Q: What does DFT-LDA give for vacancy-compensated Lu-doped Pca2₁ Hf$_{0.5}$Zr$_{0.5}$O$_{2}$, Lu on 6.25% of cation sites and vacancies on 1.56% of O sites ((111) layer under equibiaxial strain of 0%, one Hf$_{15}$Zr$_{15}$Lu$_{2}$O$_{63}$ special quasi-random cell, domain-wall-free polarization reversal through the tetragonal phase) (remark: not checked against measurements)?
A: The relative energy of the reversed state (initial state = 0, dopants not redistributed) is 9.6 meV per formula unit and the switched charge density along c divided by two (P$_{s}$) is 51.9 μC/cm2.

Task: estimate the r²SCAN+rVV10 result for polar orthorhombic (Pca21) Hf0.5Zr0.5O2 with Sc on 3.12% of the cation sites and F on 1.56% of the anion sites (stress-free, one quasi-random Zr16Hf15ScO63F cell, uniform polarization reversal with the polar and spacer layers swapping roles) (remark: not checked against measurements).
Answer: relative energy of the reversed state (initial state = 0, dopants not redistributed) 16.4 meV per formula unit and switched charge density along c divided by two (P$_{s}$) 52.7 μC/cm2

Q: What does r²SCAN give for polar orthorhombic (Pca21) ZrO2 with Sr on 6.25% of the cation sites and Ta on 12.5% of the cation sites (stress-free, one quasi-random Zr26Ta4Sr2O64 cell, uniform polarization reversal through the tetragonal structure) (remark: not checked against measurements; the tetragonal structure is distorted)?
A: The relative energy of the reversed state (initial state = 0, dopants not redistributed) is -12.9 meV per formula unit and the switched charge density along c divided by two (P$_{s}$) is 46.8 μC/cm2.

Task: estimate the DFT-LDA result for vacancy-compensated Ba-doped Pca2₁ Hf$_{0.5}$Zr$_{0.5}$O$_{2}$, Ba on 3.12% of cation sites and vacancies on 1.56% of O sites ((111) film, +2% biaxial strain, Zr$_{16}$Hf$_{15}$BaO$_{63}$ SQS cell, homogeneous polarization switching with polar and spacer layers interchanged) (remark: not checked against measurements).
Answer: relative energy of the reversed state (initial state = 0, dopants not redistributed) 17.9 meV per formula unit and switched charge density along c divided by two (P$_{s}$) 48.2 μC/cm2

Q: What does GGA-PBEsol give for polar orthorhombic (Pca21) ZrO2 with Ba on 3.12% of the cation sites and Nb on 6.25% of the cation sites (stress-free, one quasi-random Zr29Nb2BaO64 cell, uniform polarization reversal with the polar and spacer layers swapping roles) (remark: not checked against measurements)?
A: The relative energy of the reversed state (initial state = 0, dopants not redistributed) is -0.6 meV per formula unit and the switched charge density along c divided by two (P$_{s}$) is 54.1 μC/cm2.

Q: What does r²SCAN+rVV10 give for Ti-substituted Pca2₁ HfO$_{2}$, 6.25% of cation sites ((001) layer under equibiaxial strain of +2%, one Hf$_{30}$Ti$_{2}$O$_{64}$ special quasi-random cell, domain-wall-free polarization reversal through the tetragonal phase) (remark: not checked against measurements; the tetragonal structure is no minimum here, so the path may pass by others)?
A: The relative energy of the reversed state (initial state = 0, dopants not redistributed) is 2.5 meV per formula unit and the switched charge density along c divided by two (P$_{s}$) is 43.7 μC/cm2.

Q: What does GGA-PBEsol give for vacancy-compensated Sc-doped Pca2₁ HfO$_{2}$, Sc on 12.5% of cation sites and vacancies on 3.12% of O sites ((001) layer under equibiaxial strain of +2%, one Hf$_{28}$Sc$_{4}$O$_{62}$ special quasi-random cell, domain-wall-free polarization reversal through the tetragonal phase) (remark: not checked against measurements; the tetragonal structure is distorted)?
A: The relative energy of the reversed state (initial state = 0, dopants not redistributed) is 36.5 meV per formula unit and the switched charge density along c divided by two (P$_{s}$) is 43.7 μC/cm2.

Task: estimate the GGA-PBEsol result for vacancy-compensated Gd-doped Pca2₁ Hf$_{0.5}$Zr$_{0.5}$O$_{2}$, Gd on 6.25% of cation sites and vacancies on 1.56% of O sites ((001) film, +2% biaxial strain, Hf$_{15}$Zr$_{15}$Gd$_{2}$O$_{63}$ SQS cell, homogeneous polarization switching with polar and spacer layers interchanged) (remark: not checked against measurements).
Answer: relative energy of the reversed state (initial state = 0, dopants not redistributed) 10.6 meV per formula unit and switched charge density along c divided by two (P$_{s}$) 41.3 μC/cm2

Q: What does r²SCAN+rVV10 give for Sc- and W-codoped o-Hf$_{0.5}$Zr$_{0.5}$O$_{2}$ (Pca2₁), Sc at 12.5% and W at 6.25% of the cation sublattice (fully relaxed at zero stress, one Hf$_{13}$Zr$_{13}$Sc$_{4}$W$_{2}$O$_{64}$ special quasirandom structure, uniform switching path that exchanges the polar and spacer layers) (remark: not checked against measurements)?
A: The relative energy of the reversed state (initial state = 0, dopants not redistributed) is -1.5 meV per formula unit and the switched charge density along c divided by two (P$_{s}$) is 49.1 μC/cm2.

Q: What does GGA-PBEsol give for aluminum- and yttrium-doped Pca2_1 HfO$_{2}$ with the two dopants on 3.12% and 3.12% of the cation sites respectively and 1.56% of the O sites vacant for charge compensation (fully relaxed at zero stress, one Hf$_{30}$AlYO$_{63}$ special quasirandom structure, uniform switching path that exchanges the polar and spacer layers) (remark: not checked against measurements)?
A: The relative energy of the reversed state (initial state = 0, dopants not redistributed) is 21.0 meV per formula unit and the switched charge density along c divided by two (P$_{s}$) is 48.0 μC/cm2.

Task: estimate the r²SCAN+rVV10 result for vacancy-compensated La-doped Pca2₁ HfO$_{2}$, La on 6.25% of cation sites and vacancies on 1.56% of O sites ((111) layer under equibiaxial strain of +3%, one Hf$_{30}$La$_{2}$O$_{63}$ special quasi-random cell, domain-wall-free polarization reversal through the tetragonal phase) (remark: not checked against measurements; the tetragonal structure is no minimum here, so the path may pass by others).
Answer: relative energy of the reversed state (initial state = 0, dopants not redistributed) 35.1 meV per formula unit, switched charge density along c divided by two (P$_{s}$) 37.1 μC/cm2 and spontaneous polarization P$_{s}$ perpendicular to the film plane 20.9 μC/cm2

Q: What does r²SCAN+rVV10 give for Y- and V-codoped o-ZrO$_{2}$ (Pca2₁), Y at 6.25% and V at 6.25% of the cation sublattice (fully relaxed at zero stress, one Zr$_{28}$Y$_{2}$V$_{2}$O$_{64}$ special quasirandom structure, uniform switching path that exchanges the polar and spacer layers) (remark: not checked against measurements)?
A: The relative energy of the reversed state (initial state = 0, dopants not redistributed) is 0.4 meV per formula unit and the switched charge density along c divided by two (P$_{s}$) is 41.3 μC/cm2.